DFT results

Formula & Space group & Functional & Remark & Result \\
\hline
Zr$_5$O$_2$ & C2/c & r²SCAN, for the best-conducting or the mean polarisation & above a zero of ε1 at 0.35 eV that is too damped to count & lowest plasmon energy for the electric field along the most conductive direction or averaged over directions 15.04 eV \\
white tin (tin) & - & time-dependent r²SCAN & - & energy of the dominant peak in the electron energy-loss spectrum from time-dependent DFT 13.6 eV \\